Simulation summary

[HISS] (100) Mg2CdZnSe4 surface (I-42m, tetragonal), 5.9 Å film: ionization energy = 6.93 eV
[HISS] Lu2O3 (R-3c), (0001) surface, 4.9 Å film: ionization energy = 4.71 eV
[r2SCAN meta-GGA] Pb2SnSeTe2 (P3m1, trigonal): theoretical min. direct gap = 0.604 eV
[PBEsol+D3(BJ)] Sr2ZnPAs, (100) film, about 14 Å thick (on the ordered crystal's own axes): theoretical min. direct gap = 0.459 eV
[optPBE-vdW] Y5Sc3P8 (R-3m, rhombohedral): theoretical band-gap energy = 0.00 eV
[r2SCAN meta-GGA] L12 VCo3, Pd at the Co position, 1 in 24: substitution energy E_sub = 0.29 eV
[PBEsol+DMFT] CuNi2AlTe4 (I-4): maximum PM-phase persistent d-shell moment = 0.259 μ_B, instantaneous d-shell moment (maximum over sites) = 1.027 μ_B, QP mass enhancement = 1.547
[optB88-vdW] BiSb3Te3 (C2/m), Se substituting for Te (next to 3 Bi and 3 Sb), 1 in 18 (remark: doubtful: it includes the strain energy of another functional's geometry): substitution energy E_sub = -0.25 eV